Calculated properties

[TM] keatite (SiO2) in P4_32_12, Ir dopant on a Si site (site 1 of 2), 1 in 12 (remark: doubtful: it includes the strain energy of another functional's geometry): substitution energy = 9.94 eV